At the r²SCAN level, the (0 0 1) surface of Ca6Ag3Ge5 in Cm (CaGe termination above CaGe, CaGe, CaGe and Ca and, on the other side, Ca termination above Ag and Ag) shows a γ_avg of 0.78 J m⁻² and an average tensile surface stress (τ11 + τ22)/2 of 1.0 N/m.